Calculations on a Ga atom (with a share of the trapped electrons; neighbours O at 1.85, 1.91 and 2.02 Å; nearest metal In at 2.67 Å; 1.52 Å from the defect) at an O vacancy (charge 0; the missing O was bonded to 1 In, 1 Ga and 1 Zn; nearest metals Ga at 1.5 Å, In at 1.6 Å, Zn at 2.2 Å, Ga at 3.3 Å and Ga at 3.6 Å) in a-In–Ga–Zn–O with cation ratio In:Ga:Zn = 1:4:1 with HSE06 ΔSCF on r²SCAN geometries (remark: not checked against measurements; a learned potential made the glass) yield a Ga 2p core-level shift (CLS) from the mean Ga binding energy in the pristine film of 0.09 eV.
Calculations on a Ga atom (neighbours O at 1.89, 1.89, 1.91, 2.00 and 2.07 Å; nearest metal Ga at 3.08 Å; 2.56 Å from the defect) at interstitial H (charge +1; as a hydroxyl; nearest metals Ga at 2.3 Å, Ga at 2.5 Å, Ga at 2.6 Å, In at 2.8 Å and In at 2.9 Å) in a-In-Ga-O (cation ratio In:Ga = 1:2) with HSE06 ΔSCF on r²SCAN geometries (remark: not checked against measurements; a learned potential made the glass; without the cell's charged background, about 0.2 eV higher per unit of positive charge) yield a Ga 2p core-level shift (CLS) from the mean Ga binding energy in the pristine film of 0.18 eV.